bare Ru(0001) versus methylated amorphous SiO$_{2}$ (a model of SiOCH), with 2.8 Si-CH$_{3}$ and 1.4 OH per nm², initial uptake of tricarbonyl(2,3-dimethylbutadiene)ruthenium after the inhibitor butanal (100 Pa; a full layer wherever it stays), precursor pressure of 10 Pa by transition-state theory on rev-vdW-DF2//r²SCAN+rVV10 (no better than guessing on published processes) (remark: this method missed its lab check on sticking probabilities; first steps on ideal surfaces, not a film's selectivity; one patch of a glass that a learned potential made; the limits are for a further step that takes 1 s or no time; the slab may have a lower form; this approach missed its lab check on selectivity; uptake on Ru(0001) may be too high; uptake on SiOCH may be too low) => lower limit of log10 of the uptake rate on Ru(0001) over that on SiOCH (250 °C) -3.3, lower limit of log10 of the uptake rate on Ru(0001) over that on SiOCH (350 °C) -3.6, upper limit of log10 of the uptake rate on Ru(0001) over that on SiOCH (250 °C) -0.8, upper limit of log10 of the uptake rate on Ru(0001) over that on SiOCH (350 °C) -1.2